DFT results

At the r2SCAN level, tetragonal SnAg4Sr2Ge3 (P-4m2, No. 115) shows a density of states within about 0.4 eV of the Fermi energy of 0.399 states/eV per atom.

According to BLYP, cubic IrRuZrSc (F-43m, No. 216) has a density of states within about 0.4 eV of the Fermi energy of 0.388 states/eV per atom.

According to r2SCAN+rVV10, the point defect V_Sc (q = 0) (6-fold site) in hexagonal Sc3C2Sb (P63/mmc, No. 194) (supercell of 36 atoms) (remark: doubtful: the average over energy may be far from the value at the Fermi level itself, and can even change the other way) has a density of states within about 0.4 eV of the Fermi energy of 0.591 states/eV per atom.

According to LAK, orthorhombic InRhZr (Amm2, No. 38) has a density of states within about 0.4 eV of the Fermi energy of 0.671 states/eV per atom.

At the HSE06 level, orthorhombic NiNbB2 (Pnma, No. 62) (remark: doubtful: the average over energy may be far from the value at the Fermi level itself, and can even change the other way) shows a density of states within about 0.4 eV of the Fermi energy of 0.260 states/eV per atom.

According to SCAN+rVV10, the point defect Ga_Ge in hexagonal IrTiGe (P-62c, No. 190) (1/12 substitution) (remark: doubtful: the average over energy may be far from the value at the Fermi level itself, and can even change the other way) has a density of states within about 0.4 eV of the Fermi energy of 0.385 states/eV per atom.

At the PBEsol level, cubic SnCoMn2 (F-43m, No. 216) (remark: doubtful) shows a density of states within about 0.4 eV of the Fermi energy of 0.981 states/eV per atom, a degree of spin polarisation around E_F of 51.93 % and a maximum local spin moment of 2.970 Bohr magnetons.

According to WC, the point defect Pd_Ni (site 2 of 3) in tetragonal Ni5Pt3Mn2 (P4/mmm, No. 123) (10% Pd doping) has a density of states within about 0.4 eV of the Fermi energy of 1.265 states/eV per atom, a degree of spin polarisation around E_F of -11.82 %, a M_tot per cell of 20.75 Bohr magnetons and a maximum local spin moment of 3.559 Bohr magnetons.

At the HSE06+D3(BJ) level, Bi substituting for Se (next to 3 Ta) in HfTaS2Se2 (Cm) (1 in 12) shows a density of states within about 0.4 eV of the Fermi energy of 0.211 states/eV per atom.

According to r2SCAN+SOC, La2Pd4InSi3 (P-4m2) has a density of states within about 0.4 eV of the Fermi energy of 0.530 states/eV per atom.

According to r2SCAN, a neutral In vacancy (site 2 of 3) in PdIn6 (P4/mmm) (28-atom cell) has a density of states within about 0.4 eV of the Fermi energy of 0.451 states/eV per atom.

At the r2SCAN+rVV10 level, the point defect V_Au (q = 0) in hexagonal In3AgAu3Pd2 (P-62m, No. 189) (supercell of 27 atoms) shows a density of states within about 0.4 eV of the Fermi energy of 0.345 states/eV per atom.